First-principles data

We ran BEEF-vdW on rescaled rev-vdW-DF2 geometries on N absorbed interstitially just beneath the NiSi(111) surface with Ni/Si termination (axes b < a < c, the most weakly bound atom of an adsorbed layer of 10.4 N atoms/nm² (8 per cell), with the others left on the surface, most stable site 2.15 to 4.3 Å deep) (remark: the same calculation in rev-vdW-DF2 missed its lab check on pure metals) and found that its energy relative to N on the surface is 1.60 eV.
We ran r²SCAN+rVV10 on rescaled rev-vdW-DF2 geometries on subsurface interstitial N under the Al-terminated θ-CuAl2(001) surface (the most weakly bound atom of an adsorbed layer of 9.6 N atoms/nm² (7 per cell), with the others left on the surface, most stable site 2.15 to 4.3 Å deep) (remark: the same calculation in rev-vdW-DF2 missed its lab check on pure metals; the layer reconstructs the surface, and other reconstructions may be lower; a whole plane shifted sideways, so it may depend on the slab's size; metastable, as a structure with another adatom moved lies lower; reference state: metastable, as a structure with another adatom moved lies lower) and found that its energy relative to N on the surface is -0.24 eV.
When subsurface interstitial N under the Mo(110) surface (the most weakly bound atom of an adsorbed layer of 5.3 N atoms/nm² (3 per cell), with the others left on the surface, most stable site up to 2.15 Å deep) is calculated with RPBE on rescaled rev-vdW-DF2 geometries (remark: the same calculation in rev-vdW-DF2 missed its lab check on pure metals), the energy relative to N on the surface is 1.55 eV.
When interstitial N in the Ir(111) subsurface (N coverage 5.2 atoms/nm² (3 per cell), most weakly bound atom at its most stable site 2.15–4.3 Å below the surface, the rest staying adsorbed) is calculated with rev-vdW-DF2 (remark: this method missed its lab check on pure metals; reference state: metastable, as a structure with two adatoms bonded lies lower), the energy relative to N on the surface is 2.69 eV.